Compound; System; Method; Remark; Isotropic hyperfine coupling constant a_iso for ¹¹⁵In [MHz]; ¹¹⁵In anisotropic HF coupling A_aniso (A∥ = A_iso + 2A_aniso) [MHz]
bixbyite In₂O₃; nearest-neighbor Mg(In)–Zr(In) pair, charge +1, spin 1/2, on the In site with 6 O at a mean 2.18 Å and the In site with 6 O at a mean 2.19 Å, about C1 symmetry, nucleus: In with 5 O at 2.09 to 2.19 Å, 2.58 Å from the atom with the most spin; DD-PBE0 on HSE06 geometries; the isotropic part lacks core polarization; -211; 1.67